r2SCAN+rVV10 gives a lone Al atom adsorbed on Ta(110) with both in-plane lattice constants expanded by 1.5% a d_min(adatom–Ta) at the saddle point of the lowest-energy hopping path of 2.62 angstrom, a vertical distance above the clean surface's outermost atom at the saddle of the minimum-barrier hop of 2.03 angstrom, a Bader charge at the saddle point of the lowest-barrier hop of 0.08 e and a Hirshfeld spin moment (absolute value) of the diffusing adatom at the top of the lowest hopping barrier of 0.00 μ_B.